DFT results

When the (001) surface of KCuS in Pnma (6.2 Å film) is calculated with hybrid DFT (HSE06), the ionisation energy is 4.07 eV.
We ran optPBE-vdW on a neutral O interstitial in Sc2In2S in R-3m (35-atom cell, from the pure elements) (remark: doubtful: it includes the strain energy of another functional's geometry) and found that its E_f is -3.92 eV.
When the (110) surface of HfMnIrRh in F-43m (6.6 Å film) is calculated with hybrid DFT (HSE06) (remark: doubtful: it includes the strain energy of another functional's geometry), the specific surface energy is 2.17 J m⁻².
We ran MVS on a (10-10)-oriented surface of B6 Sc1 V2 in P6/mmm (18.1 Å slab) and found that its theoretical energy gap is 0.00 eV.
When Mn1 Ni1 Sn1 in F-43m is calculated with hybrid DFT (HSE06), the DOS within ~0.4 eV of EF is 0.428 states/eV per atom, the spin polarisation in the vicinity of the Fermi level is -19.21 % and the largest local spin magnetic moment μ_spin is 4.122 μB.
We ran DFT-LDA on MgTa2Se2S2 in Pnnm and found that its theoretical energy gap is 0.27 eV.
When the (010) surface of MgCu2SiSe3Te in Cm (4.1 Å film) is calculated with optPBE-vdW, the theoretical energy gap is 1.63 eV.
We ran DFT (r2SCAN) on Ca-site Y (Y(Ca)) in PbFCl-type calcium hydride chloride in P4/nmm (on 1 of 8 sublattice sites) and found that its total magnetization of the cell is 1 μB and its largest local spin magnetic moment μ_spin is 0.235 μB.
We ran r2SCAN+SOC on In-site Sn (Sn(In)) (site 2 of 3) in Au1 Bi1 In4 Ni6 in P-6m2 (on 1 of 12 sublattice sites) (remark: doubtful: it includes the strain energy of another functional's geometry) and found that its substitution energy is 0.02 eV.
When Mg1 Rh4 Se8 in F-43m is calculated with DFT (PBEsol) (remark: without LO-TO splitting), the highest optical phonon frequency at Γ is 291 cm⁻¹.
We ran DFT-LDA on neutral vanadium on the Ta site (site 1 of 3) in Sn1 Ta3 V4 in P4/mmm (32-atom cell, μi = μi(pure element)) (remark: doubtful: it includes the strain energy of another functional's geometry) and found that its E_f is 0.35 eV.
We ran hybrid DFT (HSE06) on a (100)-oriented surface of Ir8 Mo1 in I4/mmm (8.1 Å slab) (remark: doubtful: it includes the strain energy of another functional's geometry) and found that its specific surface energy is 3.37 J m⁻².